Computed values

| formula | system | functional | remark | result |
|---|---|---|---|---|
| adsorbate-free Ta(110) | Si atom (in SiH; bonded to H, and to 4 Ta of the surface) of reacted SiH2Cl2 (split into SiH (on Ta), H (on Ta) and 2 × Cl (on Ta)), areal coverage of 0.81 per square nanometer | r2SCAN+rVV10 | other products may be lower | bond length Si-H 1.50 Å; shortest bond length Si-Ta (to the surface) 2.51 Å; longest bond length Si-Ta (to the surface) 2.85 Å; height above the adsorbate-free surface's top heavy atom 1.8 Å |
| Ag segregant at the O-terminated Cu(111)/α-Al2O3(0001) coincidence interface | area per solute 0.72 nm², supercell with 13:4 surface cells, rotation angle 13.9°, in-plane strains in Al2O3 of -4.2% and -4.2% | RPBE | not checked against measurements; an idealized interface, with no sites tried inside the Al2O3; the host has moments that may be an artifact | segregation energy from a substitutional site in bulk Cu (negative if bound) (most stable site) -0.15 eV |
| hydrolytic cleavage of the indium–phosphorus bond of the InP model compound In(OH)2(H2O)-PH2 by H3O⁺ in aqueous acid | with 3 extra water molecules treated explicitly, 1 mol L⁻¹ etchant, via hydrolysis | ωB97M-V/C-PCM//B3LYP-D4 | this method missed its lab check; the metal has fewer neighbors than in many solids, so may react far more easily than its film; the metal may hold too few waters; ωB97M-V's barriers on metals are below measured ones | Gibbs energy barrier at 25 °C (largest rise from the reactants or any minimum reached first) 89.5 kJ/mol; log10 of the Eyring rate per bond in s⁻¹ (25 °C, 1 mol/L of etchant) -2.9 |
| a single Ti adatom at a B step (with a triangular microfacet) of Au(111) | - | transition-state theory on RPBE with r2SCAN+rVV10's prefactor | the same calculation in r2SCAN+rVV10 missed its lab check on barriers; the adatom is metastable, as it's lower once it enters or rearranges the surface | rate per path of hopping on the terrace (25 °C) 2.7e+10 s⁻¹; rate per path of hopping on the terrace (100 °C) 7e+10 s⁻¹ |